HSE06 hybrid DFT predicts that TeSe<sub>2</sub> (P1) has a calculated lowest direct bandgap of 1.14 eV, a calculated fundamental gap including spin–orbit effects of 0.98 eV and a calculated SOC-corrected minimum direct gap of 1.00 eV.